Computed values

| Compound | Symmetry | Case | Method | Result |
|---|---|---|---|---|
| CuPt7Au | Imm2 | - | r²SCAN | calculated band gap 0.00 eV |
| cubic Mn2CuS4 | Fd-3m, cubic | N_S, 6.25% N substitution | PBEsol+DMFT | largest lasting moment of a d shell in the paramagnet 2.787 μB; largest instantaneous moment of a d shell 3.110 μB |
| CaIrO3 | P6322 | N substituting for O, 1 in 18 | HSE | density of states within about 0.4 eV of the Fermi level 0.248 states/eV per atom |
| MgHgO2 | C2/c | (001) surface, 5.3 Å film | LDA | ionization energy 6.15 eV |